O3(ads) on Rh(111) (1.9 CH3C5H4/nm² preadsorbed), slab area 1.57 × 10⁻¹⁴ cm² per cell by rev-vdW-DF2 (remark: an adsorbed state may be short-lived; it may split as it lands) -> shortest adsorbate-to-substrate O–Rh bond distance 1.99 Å, longest intra-adsorbate O-O bond length 1.45 Å